Simulation summary

r2SCAN gives Ca2Pd4GaAl3 in P-4m2 a modulus of rigidity (G) of 19.9 GPa, a Young's modulus (Y) of 55.7 GPa, a transverse contraction ratio of 0.40, a ρ_calc of 5.77 g/cm3, a bulk modulus under hydrostatic loading of 93.4 GPa and a universal elastic anisotropy index of 1.4.